With GGA-PBEsol, we obtain for Zr randomly substituted for Ti in TiSi2 (titanium disilicide) (Fddd, no. 70) (Ti-site fraction 36%, overall site fraction 11.9/100) a typical Zr–Zr NN distance of 3.25 Å, a typical nearest-neighbor distance from Zr to Ti of 3.22 Å, a typical nearest-neighbor distance from Zr to Si of 2.62 Å, a typical Ti–Ti NN distance of 3.23 Å, a typical nearest-neighbor distance from Ti to Si of 2.54 Å and a typical Si–Si NN distance of 2.53 Å.